First-principles data

1. orthorhombic Ta3NbO10 in Pmm2, No. 25, +2% biaxial strain parallel to (100): DFT (PBE) volume per atom 13.2 Å³ per atom
2. tetragonal tin antimonide (SnSb) in P4/mmm, No. 123: DFT (PBE) unit cell dimension a 3.087 Å, lattice parameter c 6.231 Å, mass per unit volume 6.727 g cm⁻³, average nearest-neighbour interatomic distance 3.087 Å, minimum first-shell coordination distance d_min of Sb 3.087 Å, distance from Sb to its farthest first-shell neighbor 3.115 Å; vs lab value: SnSb (B1, Fm-3m): density 6.94 g/cm³
3. cubic K2WAuF6 in Fm-3m, No. 225: DFT (PBEsol) mass per unit volume 3.988 g cm⁻³, average nearest-neighbour interatomic distance 2.341 Å, unit cell dimension a 9.845 Å, Au-site bond length averaged over the 6 nearest neighbours 3.016 Å
4. cubic Ti3Hg in Pm-3m, No. 221: DFT (r2SCAN) average DOS within approximately ±0.2 eV of the Fermi level 1.213 states/eV per atom, average v_F 2.251 10⁵ m/s, G_VRH 54.48 GPa, aggregate Young's modulus Y (VRH) 142.7 GPa, elastic constant C11 181.5 GPa, elastic constant C12 96.72 GPa
5. hexagonal Cu4S2TeSe in P-6m2, No. 187: DFT (PBEsol) E_f -0.04 eV/atom
6. orthorhombic KLuHf2O6 in Amm2, No. 38, 15 GPa: B3LYP computed direct gap E_g,dir 6.527 eV
7. orthorhombic ScNbGe2 in Amm2, No. 38: rSCAN average DOS within approximately ±0.2 eV of the Fermi level 0.528 states/eV per atom, average v_F 3.920 10⁵ m/s
8. LaAuSb2 in P4/nmm: DFT (r2SCAN) average DOS within approximately ±0.2 eV of the Fermi level 0.243 states/eV per atom, G_VRH 26.01 GPa, aggregate Young's modulus Y (VRH) 69.54 GPa, elastic constant C11 120.4 GPa, elastic constant C12 51.89 GPa, elastic constant C13 52.44 GPa
9. FePtNi2 in Pmm2, -4.5% biaxial strain in the (001) plane: DFT (PBE) unit cell dimension a 3.494 Å, lattice constant b 3.546 Å, lattice parameter c 7.730 Å, mass per unit volume 12.77 g cm⁻³, average nearest-neighbour interatomic distance 2.489 Å, minimum first-shell coordination distance d_min of Fe 2.489 Å
10. tetragonal In5Bi3 in I4/mcm, No. 140, -1% uniaxial deformation along [110]: DFT-LDA computed bandgap 0.00 eV; vs lab value: unstrained In5Bi3 (tetragonal, I4/mcm): band gap 0 eV (a metal, no gap)
11. tetragonal HfTiN2 in P4/mmm, No. 123: DFT (PBEsol) unit cell dimension a 3.098 Å, lattice parameter c 4.366 Å, mass per unit volume 10.08 g cm⁻³, average nearest-neighbour interatomic distance 2.183 Å
12. rhombohedral SnBiSbSe4 in R3m, No. 160: r²SCAN+rVV10 E_f -0.13 eV/atom
13. cubic GeSi7 in P-43m, No. 215: DFT-LDA volume per atom 20.1 Å³ per atom
14. monoclinic Mg3Zn3SSe5 in Cm, No. 8, +2.25% biaxial (001) strain at constant perpendicular cell length: DFT (PBE) m_e* 0.13 mₑ
15. orthorhombic NbHf3O8 in C222, No. 21: DFT (PBEsol) average DOS within approximately ±0.4 eV of the Fermi level 0.328 states/eV per atom
16. tetragonal AlGaAs2 in P4/mmm, No. 123: SevenNet-l3i5 (machine-learned potential) G_VRH 27.30 GPa, aggregate Young's modulus Y (VRH) 73.50 GPa, elastic constant C11 111.0 GPa, elastic constant C12 74.99 GPa, elastic constant C13 49.29 GPa, elastic constant C33 148.9 GPa